hexagonal NaAs$_{4}$N$_{3}$O$_{6}$ in P6/mmm by rev-vdW-DF2 → ΔH$_{f}$ -0.9 eV/atom
monoclinic Sr$_{2}$HfPtO$_{6}$ in C2/m by SOGGA (remark: doubtful: it includes the strain energy of another functional's geometry) → ΔH$_{f}$ -2.5 eV/atom
tetragonal Sr$_{2}$Cu$_{2}$CoO$_{2}$Se$_{2}$ in I4/mmm by DFT-r2SCAN (remark: doubtful: it includes the strain energy of another functional's geometry) → ΔH$_{f}$ -1.5 eV/atom
tetragonal NaScSn$_{2}$O$_{6}$ in P4/mmm by r2SCAN+rVV10 → ΔH$_{f}$ -2.1 eV/atom
Mo3Co3Ag2 in Pmm2 by SevenNet-l3i5 (machine-learned potential) → ΔH$_{f}$ 0.4 eV/atom
monoclinic NbNi$_{5}$ in C2/m by DFT-HSE06 → ΔH$_{f}$ -0.1 eV/atom
tetragonal BaLuCuFeO$_{5}$ in P4mm by DFT-r2SCAN (remark: not the ground state) → ΔH$_{f}$ -2.4 eV/atom
hexagonal Ti$_{2}$Co$_{3}$Si in P6$_{3}$/mmc by DFT-HSE06 → ΔH$_{f}$ -0.3 eV/atom
Hf2Co7 in C2/m by DFT (LDA) (remark: doubtful: it includes the strain energy of another functional's geometry) → ΔH$_{f}$ -0.3 eV/atom
orthorhombic Ru$_{4}$Co$_{2}$PtNi in Amm2 by DFT-PBEsol → ΔH$_{f}$ 0.1 eV/atom
rhombohedral BaPdAuGa in R3m by DFT-PBEsol → ΔH$_{f}$ -0.6 eV/atom
rhombohedral MgTi$_{2}$C in R3m by SevenNet-0 (machine-learned potential) → ΔH$_{f}$ -0.5 eV/atom
orthorhombic ordered PbMg$_{0.5}$Zn$_{0.5}$S$_{2}$ in Pmm2 by SevenNet-0 (machine-learned potential) → ΔH$_{f}$ -0.7 eV/atom
orthorhombic MgCoSn$_{2}$ in Cmcm by vdW-DF2 → ΔH$_{f}$ 0.1 eV/atom
tetragonal Ca$_{2}$Ni$_{2}$O$_{5}$ in P4/mmm by OFR2 (remark: doubtful: it includes the strain energy of another functional's geometry) → ΔH$_{f}$ -1.8 eV/atom
SnSi3CGe3 in P3m1 by DFT-HSE06 (remark: doubtful: it includes the strain energy of another functional's geometry) → ΔH$_{f}$ 0.2 eV/atom